Calculated properties

Q: What does GW (G₀W₀@PBE) give for the cesium potassium magnesium selenide CsKMgSe2 (P-4m2, tetragonal)?
A: The theoretical energy gap is 2.78 eV.

Q: What does GGA-PBE give for a sheet of indium gallium sulfide InGaS2 (remark: doubtful)?
A: The EA is 3.99 eV.